Simulation summary

low-density a-InGaZnO4 (ρ = 5.24 g/cm³), In atom (with a share of the trapped electrons; neighbours O at 2.20 and 2.57 Å; nearest metal In at 3.46 Å; 2.91 Å from the defect) at interstitial H (charge -1; as a hydroxyl; nearest metals Zn at 2.4 Å, Zn at 2.4 Å, Ga at 2.6 Å, In at 2.9 Å and In at 3.5 Å) by r2SCAN meta-GGA (remark: a learned potential made the glass; it may ionize in a larger cell; metals trap two of the electrons, and in HSE06 such forms are almost never as stable as charge +1) => Δns in the atomic sphere relative to the same atom without the defect 0.43